Calculated properties

Hf2TiN3 in Immm, (010) in-plane biaxial strain of -1.5% / PET-MAD-S 1.6 (machine-learned potential) / strain-induced change in total energy: 9.143 meV atom⁻¹ / mean biaxial stress (tension positive): -9.333 GPa
PbSiC2 in R3m, (0001) in-plane biaxial strain of -1% / PBE0@PBE / calculated VBM–CBM gap: 1.87 eV
Rb2Mn2NiO4 in C2/c / PBE+U / cell length a: 15.51 angstrom / length of lattice vector b: 6.833 angstrom / unit-cell edge length c: 5.896 angstrom / β angle of the conventional unit cell: 101.9 °
MoNb7N8 in Pmmm / GGA-PBEsol / volume: 10.4 Å3/atom